Relaxed structures from a DFT study of these cases:
- a (001) superlattice of rock-salt MgO and BeO; 2 and 1 cation planes in turn, stress-free
- wurtzite BeO; stress-free

They can include metastable forms, forms that only their symmetry keeps from distorting, and reference structures, such as a clean host or a free molecule. Many lattices were held, and may come from another functional. Learned potentials proposed many of the starting structures, and made any amorphous part.

A crystal, started in the rock salt structure (BeMg2O3), relaxed in r2SCAN+rVV10 with the lattice free:
{"group": "Cm", "cell": {"a": 13.367, "b": 2.837, "c": 2.92, "beta": 100.16}, "sites": [["Be", "2a", 0.1377, 0.5, 0.4645], ["Mg", "2a", 0.3217, 0, 0.3482], ["Mg", "2a", 0.4993, 0.5, 0.9907], ["O", "2a", 0.0205, 0.5, 0.5177], ["O", "2a", 0.1689, 0, 0.3021], ["O", "2a", 0.3479, 0.5, 0.8732]]}

A crystal, started in the rock salt structure (BeMg2O3), relaxed in LDA with the lattice free:
{"group": "Cm", "cell": {"a": 13.129, "b": 2.829, "c": 2.906, "beta": 100.86}, "sites": [["Be", "2a", 0.1392, 0.5, 0.476], ["Mg", "2a", 0.0004, 0, 0.993], ["Mg", "2a", 0.3226, 0, 0.3429], ["O", "2a", 0.0196, 0.5, 0.5197], ["O", "2a", 0.1679, 0, 0.2978], ["O", "2a", 0.3464, 0.5, 0.8672]]}

A crystal, started in the rock salt structure (BeMg2O3), relaxed in PBEsol with the lattice free:
{"group": "Cm", "cell": {"a": 13.452, "b": 2.85, "c": 2.931, "beta": 100.28}, "sites": [["Be", "2a", 0.1118, 0.5, 0.466], ["Mg", "2a", 0.2953, 0, 0.3426], ["Mg", "2a", 0.4733, 0.5, 0.9877], ["O", "2a", 0.1429, 0, 0.3013], ["O", "2a", 0.3219, 0.5, 0.8686], ["O", "2a", 0.4948, 0, 0.5154]]}
